DFT results

hydroxylated (101) face of α-cristobalite SiO2 with 4.9 OH nm⁻² present as single silanols, band of the symmetric C-H stretch of CH3 bonded to O (2 modes per cell) at the reacting site after the step O-Hf(OMe)3* + H2S → O-Hf(OMe)2(SH)* + MeOH (earlier: Hf(OMe)4 monomer binds at O-H and loses OMe as MeOH), 1.6 nm² surface cell
functional: r2SCAN+rVV10
remark: such values missed their lab check in r2SCAN+rVV10; the product may have lower forms
lower end of the band's harmonic frequency range: 2987 cm-1
highest harmonic frequency in the band: 2991 cm-1

otherwise H-covered Si(110), band of the antisymmetric Ge-H stretch of GeH3 bonded to Ge (2 modes per cell) at the reacting site after the step GeH4(g) → GeH3* + H* (at two bonded surface atoms (bare Ge and bare Ge)), 1.3 nm² cell
functional: r2SCAN+rVV10
remark: the product may have lower forms
lower end of the band's harmonic frequency range: 2131 cm-1
highest harmonic frequency in the band: 2162 cm-1

β-Si3N4(0001) with surface densities of 6.0 nm⁻² for NH2 and 6.0 nm⁻² for NH, band of the rock of CH3 bonded to O (4 modes per cell) at the reacting site after the step N-H* + SiPh(OMe)3 → N-SiPh(OMe)2* + MeOH, 1.5 nm² surface cell
functional: r2SCAN+rVV10
remark: such values missed their lab check in r2SCAN+rVV10; the product may have lower forms
lower end of the band's harmonic frequency range: 1172 cm-1
highest harmonic frequency in the band: 1199 cm-1